According to hybrid DFT (HSE06), TiCoAl [I4mm, no. 107] (under uniaxial strain of -1% in the [001] direction) has a volume of 13.2 Å³ per atom.
According to hybrid DFT (HSE06), Ru2PtNi [Cmmm] has a minimum optical phonon frequency ω_min at the Γ point (imaginary modes negative) of 30.21 1/cm.